Computed values

We ran ensemble Monte Carlo (on r2SCAN's valleys corrected by HSE06) on CuCd2GaTe4 in I-4 (bands: hse06, direction: fastest, kelvin: 300, field: 100, length: 50) and found that its average electron velocity over the first 50 nm at 100 kV/cm is 3.57 10⁷ cm/s and its longitudinal electron mobility (∥ E, Monte Carlo) is 2300 cm2/V·s.
When Cd2GaAsS2 in Pmn21 (bands: hse06, direction: fastest, kelvin: 300, field: 100, length: 50) is calculated with ensemble Monte Carlo (on r2SCAN's valleys corrected by HSE06), the average electron velocity over the first 50 nm at 100 kV/cm is 3.66 10⁷ cm/s and the longitudinal electron mobility (∥ E, Monte Carlo) is 1500 cm2/V·s.
We ran ensemble Monte Carlo (on r2SCAN's valleys corrected by HSE06) on monoclinic ZnIn2SeS3 in P2/m, No. 10 and found that its average electron velocity over the first 50 nm at 100 kV/cm is 1.70 10⁷ cm/s and its drift velocity of electrons in an electric field of 100 kV/cm is 0.94 10⁷ cm/s.
We ran ensemble Monte Carlo (on r2SCAN's valleys corrected by HSE06) on trigonal TlIn5P6 in P31m, No. 157 (bands: hse06, direction: fastest, kelvin: 300, field: 100, length: 50) and found that its average electron velocity over the first 50 nm at 100 kV/cm is 5.13 10⁷ cm/s and its longitudinal electron mobility (∥ E, Monte Carlo) is 5600 cm2/V·s.
We ran ensemble Monte Carlo (on r2SCAN's valleys corrected by HSE06, with an input set by hand) on tetragonal LiCuIn2Te4 in I-4, No. 82 (bands: hse06, direction: fastest, kelvin: 300, field: 100, length: 50, height: 0.5) (remark: with an input chosen by hand) and found that its average electron velocity over the first 50 nm at 100 kV/cm is 3.27 10⁷ cm/s and its longitudinal electron mobility (∥ E, Monte Carlo) is 1200 cm2/V·s.
When tetragonal MgZnTe2 in I-42d, No. 122 is calculated with ensemble Monte Carlo (on r2SCAN's valleys corrected by HSE06), the average electron velocity over the first 50 nm at 100 kV/cm is 2.78 10⁷ cm/s and the drift velocity of electrons in an electric field of 100 kV/cm is 0.65 10⁷ cm/s.
We ran ensemble Monte Carlo (on r2SCAN's valleys corrected by HSE06) on rhombohedral MgZnS2 in R3m, No. 160 (bands: hse06, direction: fastest, kelvin: 300, field: 100, length: 50) and found that its average electron velocity over the first 50 nm at 100 kV/cm is 1.74 10⁷ cm/s and its longitudinal electron mobility (∥ E, Monte Carlo) is 380 cm2/V·s.
We ran ensemble Monte Carlo (on r2SCAN's valleys corrected by HSE06) on tetragonal AgInSiSe4 in I-4, No. 82 and found that its average electron velocity over the first 50 nm at 100 kV/cm is 2.28 10⁷ cm/s and its drift velocity of electrons in an electric field of 100 kV/cm is 0.88 10⁷ cm/s.
We ran ensemble Monte Carlo (on r2SCAN's valleys corrected by HSE06) on Ag2MgSnS4 in I-4 (bands: hse06, direction: fastest, kelvin: 300, field: 100, length: 50) and found that its average electron velocity over the first 50 nm at 100 kV/cm is 2.06 10⁷ cm/s and its longitudinal electron mobility (∥ E, Monte Carlo) is 480 cm2/V·s.
When Hg2Zn3S5 in C2 (bands: hse06, direction: fastest, kelvin: 300, field: 100, length: 50) is calculated with ensemble Monte Carlo (on r2SCAN's valleys corrected by HSE06), the average electron velocity over the first 50 nm at 100 kV/cm is 2.57 10⁷ cm/s and the longitudinal electron mobility (∥ E, Monte Carlo) is 500 cm2/V·s.